Within SG4, Ag2In2S3Te in C2 (remark: without LO-TO splitting) is found to have a top optical phonon of 302 cm⁻¹.

RuN3O3Br in P63mc was studied in PET-MAD-S 1.6+D3(BJ) (machine-learned potential) (remark: without LO-TO splitting), where its top optical phonon equals 1891 cm⁻¹.

Within PBEsol, Nb2PdS4 in C2/m (remark: without LO-TO splitting) is found to have a top optical phonon of 397 cm⁻¹.

Within MACE-MPA-0 (machine-learned potential), FePtAgCu in I-4m2 (remark: without LO-TO splitting) is found to have a top optical phonon of 215 cm⁻¹.